First-principles data

We ran vdW-DF on FeCoNi2 intermetallic in Pmm2 and found that its formation enthalpy is -0.07 eV atom⁻¹.

We ran DFT (PBEsol) on ordered Hf0.25Ti0.75O2 in C222 (under biaxial strain of -1.5% in the (100) plane) and found that its lattice parameter a is 5.505 Å, its b-axis length is 9.704 Å, its c-axis lattice parameter is 5.338 Å, its crystal density is 5.242 g/cm^3, its ⟨dNN⟩ is 1.938 Å and its minimum first-shell coordination distance d_min of O is 1.909 Å.